Simulation summary

C54 TiSi2 [Fddd], neutral Si vacancy, 36-atom cell by DFT (r2SCAN) => density of states within about 0.4 eV of the Fermi level 0.403 states/eV per atom
tetragonal PdCuIn₄ [I422, No. 97] by DFT (r2SCAN) => density of states within about 0.4 eV of the Fermi level 0.392 states/eV per atom
TaPtSe4 [P-3m1] by DFT (LDA) => density of states within about 0.4 eV of the Fermi level 0.344 states/eV per atom
tetragonal NiAl₇ [I4/mmm, No. 139] by DFT (r2SCAN) => density of states within about 0.4 eV of the Fermi level 0.325 states/eV per atom
monoclinic Ti₂HfCN₂ [C2, No. 5] by DFT-PBEsol (remark: doubtful: it relaxed to a cell whose proportions differ from the given one's by over 8%) => density of states within about 0.4 eV of the Fermi level 0.343 states/eV per atom
hexagonal MoVS₂Se₂ [P6̄m2, No. 187], neutral vanadium vacancy (Vac_V), 24 atoms per supercell by PBE+D3(BJ) => density of states within about 0.4 eV of the Fermi level 0.469 states/eV per atom, net spin moment of the cell 0.000 μB, largest spin moment on one atom 0.000 μB
trigonal TiPtSe₄ [P3̄m1, No. 164] by GFN1-xTB (tight binding) (remark: doubtful: it relaxed to a cell whose proportions differ from the given one's by over 8%) => density of states within about 0.4 eV of the Fermi level 0.874 states/eV per atom
trigonal Ga₃AsSb₂ [P3m1, No. 156], substitutional tellurium impurity at the arsenic site (Te_As), 1-in-4 replacement by SCAN => density of states within about 0.4 eV of the Fermi level 0.123 states/eV per atom